Simulation summary

Calculations on HfSi5N8 (R-3m) with GGA-PBEsol yield a static dielectric constant of 20.9.